{"formula": "GdKOSe", "sg": "R3m", "case": "(11-20) slab, 3.8 Å thick", "xc": "PBE", "mean nearest-neighbour distance [Å]": 2.467, "geometric slab thickness excluding atomic radii [Å]": 2.813, "shortest interatomic distance [Å]": 2.098}
{"formula": "CaO", "xc": "PBE+D3(BJ)", "computed E_g (direct) [eV]": 4.002, "measured": "smallest direct gap = 6.88 eV (NaCl type, single crystal, 2 K, direct gap at X point)"}
{"formula": "CZn2", "sg": "P4_2/mnm", "case": "(001) slab, 8.2 Å thick", "xc": "optB86b-vdW", "vacuum work function [eV]": 4.7}
{"formula": "Mg2AlNbO6", "sg": "R3", "xc": "LDA", "unit-cell parameter a [Å]": 5.008, "lattice constant c [Å]": 13.68}
{"formula": "STeW", "sg": "P6_3mc", "case": "atomically thin sheet, 2 monolayers", "xc": "HSE06@PBE", "computed E_g (direct) [eV]": 1.141}
{"formula": "MoTa", "sg": "Cmmm", "case": "(010) slab, 7.0 Å thick", "xc": "PET-MAD-S 1.6 (machine-learned potential)", "surface energy γ [J/m^2]": 2.7}
{"formula": "HfSSe", "sg": "P2_1/m", "xc": "r2SCAN+D3(BJ)", "mean interlayer distance [Å]": 6.085}
{"formula": "4H-Ge", "case": "(0001) slab, 6.7 Å thick hydrogen-passivated film", "xc": "r2SCAN", "computed band gap E_g [eV]": 1.0}
{"formula": "CaGe2MgSc", "sg": "Cmmm", "xc": "PET-OMat-S (machine-learned potential)", "formation enthalpy [eV per atom]": -0.6}
{"formula": "AlGa2InO6", "sg": "Cm", "xc": "PBEsol", "computed width of the largest electronic gap close to E_F [eV]": 2.057, "computed energy gap between occupied and unoccupied states [eV]": 2.057}
{"formula": "Hf4PtS8TeSe", "case": "sheet", "xc": "PBE", "conduction band minimum below the vacuum level [eV]": 4.9}
{"formula": "C2NbSi", "sg": "P6_3mc", "case": "(11-20) slab, 6.4 Å thick", "xc": "PBE", "E_vac − E_VBM [eV]": 4.1}
{"formula": "tetragonal Si2W", "sg": "I4/mmm", "case": "(101) slab, 12.0 Å thick", "xc": "AM05", "density of electronic states g(E) within roughly 0.2 eV on either side of the Fermi level [states/eV per atom]": 0.429}
{"formula": "AgCuLa", "sg": "P-6m2", "case": "(11-20) slab, 4.6 Å thick", "xc": "PBE", "surface energy γ [J/m^2]": 1.0}
{"formula": "Si", "case": "(111) slab, 9.4 Å thick hydrogen-passivated film", "xc": "r2SCAN", "centre-to-centre vertical distance between the film's highest and lowest atoms other than hydrogen [Å]": 7.008, "shortest distance between non-H atoms [Å]": 2.347}
{"formula": "Cu3InY4", "sg": "Im-3m", "xc": "SevenNet-l3i5 (machine-learned potential)", "formation enthalpy [eV per atom]": -0.3}
{"formula": "GeSeSn2Te2", "sg": "P3m1", "case": "(11-20) slab, 8.7 Å thick", "xc": "SCAN", "E_vac − E_VBM [eV]": 4.9}
{"formula": "FeH4MnO4", "sg": "P2/m", "case": "atomically thin sheet, 2 monolayers", "xc": "LDA", "remark": "not the ground state", "net magnetic moment μ [μ_B/atom]": 0.9}
{"formula": "CHfSiZr", "sg": "Pmc2_1", "xc": "r2SCAN", "cell volume per atom [Å^3/atom]": 14}
{"formula": "Al3In", "sg": "I4/mmm", "xc": "PET-MAD-S 1.6 (machine-learned potential)", "incompressibility [GPa]": 76}
{"formula": "CoKO2", "sg": "Cmme", "case": "Sn substituting for Co, site fraction 1/8", "xc": "LDA", "remark": "doubtful: the moment doesn't fit the electron count, so bands are partly filled on this k-mesh", "computed width of the largest electronic gap close to E_F [eV]": 0.271, "computed energy gap between occupied and unoccupied states [eV]": 0.000}
{"formula": "S4SnTi", "sg": "P2/m", "case": "Nb substituting for Sn, site fraction 1/4", "xc": "PBE+D3(BJ)", "unit-cell parameter a [Å]": 5.604, "b-axis length [Å]": 3.525, "lattice constant c [Å]": 6.121, "mean dopant-site bond length (CN = 6) [Å]": 2.460, "volume change per atom [%]": -1.499}
{"formula": "MoS5TeW2", "sg": "Cm", "case": "neutral S vacancy (site 2 of 5), supercell size: 27 atoms", "xc": "GFN1-xTB (tight binding)", "remark": "doubtful: it relaxed to a cell whose proportions differ from the given one's by over 8%", "computed width of the largest electronic gap close to E_F [eV]": 0.782, "computed energy gap between occupied and unoccupied states [eV]": 0.782}
{"formula": "Ge2Si2Ti3W", "sg": "Pm", "case": "Zn substituting for Si (next to 6 Si, 5 Ti and 1 W), site fraction 1/8", "xc": "r2SCAN", "density of electronic states g(E) within roughly 0.4 eV on either side of the Fermi level [states/eV per atom]": 0.572}
{"formula": "BaCa3Zn2N4", "sg": "Amm2", "xc": "PBE", "formation enthalpy [eV per atom]": -0.5}
{"formula": "As2GaIn4Sb3", "sg": "Cm", "case": "neutral In vacancy (site 4 of 4), 30-atom supercell, elemental reference states", "xc": "r2SCAN", "remark": "doubtful", "formation energy [eV]": 2.4}
{"formula": "Al2AsIn2N3", "sg": "Cm", "case": "(010) slab, 7.0 Å thick", "xc": "LDA", "E_vac − E_VBM [eV]": 5.4}
{"formula": "zinc-blende GeSi", "xc": "GFN1-xTB (tight binding)", "cell volume per atom [Å^3/atom]": 23}
{"formula": "γ-GaSe", "sg": "R3m", "case": "sheet, 2 layers", "xc": "SevenNet-l3i5+D3(BJ) (machine-learned potential)", "cleaving energy [J/m^2]": 0.3}
{"formula": "Ga2LiRu", "sg": "Fm-3m", "xc": "PBEsol", "density of electronic states g(E) within roughly 0.2 eV on either side of the Fermi level [states/eV per atom]": 0.436, "average Fermi velocity [10⁵ m/s]": 6.910}
{"formula": "AlBGa2N2P2", "sg": "Pm", "xc": "PET-OMat-S (machine-learned potential)", "cell volume per atom [Å^3/atom]": 14}
{"formula": "As3GaIn2", "sg": "P3m1", "case": "(11-20) slab, 10.7 Å thick", "xc": "HSEsol", "computed band gap E_g [eV]": 1.2}